With r2SCAN, we obtain for GeSi3O8 in Cmmm a mean atomic volume of 8.2 Å³/atom.
Calculations on ZrTa2VSi2 in Cm with MACE-MPA-0 (machine-learned potential) yield a formation energy per atom of -0.50 eV/atom.
With r2SCAN, we obtain for lanthanum indium silicide (La2InSi) in Fm-3m, No. 225 a formation energy per atom of -0.50 eV/atom.
Calculations on Ga2Al4PNAs4 in Cm (+1.5% shear strain between [001] and [010]) with PBEsol (remark: without LO-TO splitting) yield a top zone-centre optical mode of 607 1/cm.